DFT results

Sc4 Zr5 (No. 139), (110) facet, 20.2 Å thick layer; r²SCAN+D3(BJ)-ATM; specific surface energy: 1.36 J/m^2
Ag2Se (Pnma), (100) surface, 10.5 Å film; DFT-HSE06 (remark: doubtful: it includes the strain energy of another functional's geometry); specific surface energy: 0.25 J/m^2
Br2 I2 In2 Sn1 (No. 12), (110) facet, 12.4 Å thick layer; optB86b-vdW (remark: doubtful: it includes the strain energy of another functional's geometry); specific surface energy: 0.24 J/m^2
Al2 Sc3 Zn4 (No. 12), (110) facet, 7.7 Å thick layer; DFT-PBEsol; specific surface energy: 1.69 J/m^2